When an extra K atom in amorphous SnO2 (charge +1, mean over cells) is calculated with r²SCAN+rVV10 on r²SCAN geometries (remark: not checked against measurements; a learned potential made the glass), the ΔE‡ for 10 Å migration from the lowest-energy site is 3.89 eV.
We ran PBEsol on r²SCAN geometries on an extra Be atom in fluorosilicate glass (SiOF) with 7% F (charge 0, mean over cells) (remark: not checked against measurements; the glass is a bond-switching model; charge or spin leaves the guest in some cells; a lower path may be missing) and found that its ΔE‡ for 10 Å migration from the lowest-energy site is 3.31 eV.